First-principles data

Zr$_2$GeO$_6$ [P-3m1] by DFT (PBE) => ΔE$_f$ -2.54 eV atom⁻¹